BiSbS3 (No. 2), neutral antimony vacancy, 30-atom supercell, referenced to the pure elements by PET-OMat-S+D3(BJ) (machine-learned potential) => ΔEf 2.60 eV
InPS4 (No. 82), neutral hydrogen in an interstitial position, 30-atom supercell, referenced to the pure elements by DFT-LDA (remark: doubtful: it includes the strain energy of another functional's geometry) => ΔEf 1.11 eV
Ga4Te3S (No. 156), neutral sulfur vacancy, 32-atom supercell, referenced to the pure elements by vdW-DF2 (remark: doubtful: it includes the strain energy of another functional's geometry) => ΔEf 2.71 eV
MgZnO2 (No. 166), neutral zinc vacancy, 28-atom supercell, referenced to the pure elements by PBEsol+D3(BJ) => ΔEf 5.80 eV
Mg3Zn2O5 (No. 166), neutral zinc vacancy, 40-atom supercell, referenced to the pure elements by r2SCAN meta-GGA (remark: doubtful: it includes the strain energy of another functional's geometry) => ΔEf 5.98 eV
W2MoSi6 (No. 12), neutral silicon vacancy (next to 3 Mo, 5 Si and 2 W), 27-atom supercell, referenced to the pure elements by DFT (PBE) => ΔEf 2.63 eV
TiTaAl2 (Amm2), neutral Ta vacancy (site 3 of 3), 24-atom cell, from the pure elements by DFT-LDA (remark: doubtful: it includes the strain energy of another functional's geometry) => ΔEf 1.92 eV
Mo2S2SeTe (No. 156), neutral selenium vacancy, 24-atom supercell, referenced to the pure elements by SevenNet-l3i5+D3(BJ) (machine-learned potential) => ΔEf 2.44 eV
fluorite-type SrF2, neutral fluorine vacancy, 24-atom host supercell, F-rich regime by DFT (PBEsol) (remark: doubtful: it includes the strain energy of another functional's geometry) => ΔEf 6.57 eV
HfTiSe2Te2 (P3m1), neutral Ti-on-Hf antisite, 24-atom cell, from the pure elements by r2SCAN+D3(BJ) => ΔEf 0.56 eV
GeSi2C2Sn (No. 156), neutral germanium vacancy (site 1 of 2), 48-atom supercell, referenced to the pure elements by PET-OMat-S (machine-learned potential) => ΔEf -0.11 eV
B4AlNSb4 (Cm), neutral Sb vacancy (site 4 of 4), 30-atom cell, from the pure elements by DFT (PBEsol) => ΔEf 4.75 eV